Calculated properties

We ran transition-state theory on rev-vdW-DF2//r2SCAN+rVV10 on the reaction O-H* + MoO2Cl2 → O-MoOCl2(OH)* at a full inhibitor layer of butylphosphonic acid (bound by BuPO3H2 + OH* → PC4H10O3* + H2O; 4.7 per nm²), less one molecule per cell, on amorphous Ta2O5 film surface with an areal OH density of 4.7/nm² (surface cell area 1.27 nm², p = 10 Pa) (remark: not checked against measurements; a surface atom is drawn up, over an unknown barrier; an unconfirmed saddle; one patch of a glass that a learned potential made; the reference layer relaxed to a lower form; the slab has a lower form; with estimated vibrations) and found that its lg(k/s⁻¹) for the reaction starting from the adsorbed state, 400 °C is -3.2.
When CaAu5 (F-43m) (r2SCAN structure) is calculated with PBEsol + Boltzmann transport with a constant mean free path (remark: the same calculation in r2SCAN missed its lab check), the 295 K Hall concentration (unsigned, from the mean Hall coefficient) is 4.76 ×10²² cm⁻³ and the μH/λ at 295 K (mean free path λ in nm) is 0.659 cm² V⁻¹ s⁻¹.
We ran r2SCAN+rVV10 on sphalerite-structure AlN:Y (41.7 at.% of cations) (fully relaxed, single Al28Y20N48 SQS) and found that its ECN of Al is 3.9, its mean bond distance of Al to its bonded neighbours is 1.926 Å, its ECN of Y is 4.0, its mean bond distance of Y to its bonded neighbours is 2.238 Å, its ECN of N is 3.3 and its mean bond distance of N to its bonded neighbours is 1.991 Å.
When the reaction H* + H* → H2(g) (recombinative desorption) at the two atoms of one dimer (Si-H and C-H) on otherwise clean Si(001)-(2×1) surface (surface cell area 2.36 nm²) is calculated with transition-state theory on r2SCAN+rVV10 (remark: this method missed its lab check on barriers), the lg(k/s⁻¹) at 400 °C is -6.4, the lg(k/s⁻¹) at 600 °C is -1.8, the lg(k/s⁻¹) at 800 °C is 1.1 and the lg(k/s⁻¹) at 1000 °C is 3.1.